First-principles data

Compound; Symmetry; Case; Method; Remark; Result
Li-Rh-Zn compound LiRh3Zn4; I4/mmm, tetragonal; -; r²SCAN; -; bulk modulus 148 GPa
niobium vanadium oxide (NbVO5); P4/nmm, tetragonal; neutral vanadium vacancy (Vac_V); r²SCAN; -; change of the net moment by a vacancy 1 μB
Mg2SnSiN4 (102) surface; I-42m, tetragonal; -; r²SCAN; -; ionization potential 5.1 eV
MgCdTe2; P-4m2; (210) surface; r²SCAN; -; surface energy 0.4 J/m2
Ba-Al compound BaAl4; I4/mmm, tetragonal; (100) surface plane, slab: large; r²SCAN; -; adsorption energy of O by r2SCAN -2.183 eV
gadolinium tungsten oxide (Gd2W4O15); P2_1/c, monoclinic; -; r2SCAN+rVV10; the magnetic order is undecided; "largest atomic moment 6.86 μB; magnetisation 0.00 T; lead of parallel spins over the best other order 0.0 meV per magnetic atom"
La-Mg-Al compound LaMgAl4; P6/mmm, hexagonal; -; r²SCAN; -; "shear modulus 40 GPa; Young's modulus 101 GPa"
thallium bismuth oxide (TlBiO3); R3c, rhombohedral; -; HSE; -; "computed least direct gap 2.85 eV; computed band gap with spin-orbit coupling 2.73 eV; density 9.75 g/cm³; energy above competing phases 36 meV/atom"